DFT results

Compound  Symmetry  Method  Bulk elastic modulus [GPa]
manganese titanium sulfide (Mn2TiS6)  P-3m1  r2SCAN+rVV10  40
intermetallic MgIr4Zn2Ga  P4/mmm  DFT-r2SCAN  214
Ni3Ga7  Im-3m  DFT-r2SCAN  118
strontium rhodium oxide (Sr2RhO4)  I4/mmm  DFT-r2SCAN  141
cesium europium sulfide (CsEuS2)  P63/mmc  r2SCAN+rVV10  40
Y2RuAl4Ge2  I4/mmm  DFT-r2SCAN  94
Fe4RhPd  F-43m  DFT-r2SCAN  187
HfZrPd4Al2  P-6m2  DFT-r2SCAN  162
intermetallic MnAgZn6  P4/mmm  DFT-r2SCAN  98
Li2Co(SO4)2  P21/c  r2SCAN+U  55
SrTiPt  P4/nmm  DFT-r2SCAN  53
C6H15NO4  P-3  r2SCAN+rVV10  18